Q: What does r2SCAN give for a substitutional zinc impurity at the silicon site (Zn_Si) in 4H-SiC (4H polytype, hexagonal (h) Si site, charge -1, 1 unpaired electron) (remark: rough, as its electronic state depends on the k-points)?
A: The Zn self-force constant along the softest principal axis is 8.4 eV/Å², the on-site force constant of Zn along the intermediate principal axis is 13.5 eV/Å² and the on-site spring constant k_max of zinc in the direction of greatest stiffness is 14.3 eV/Å².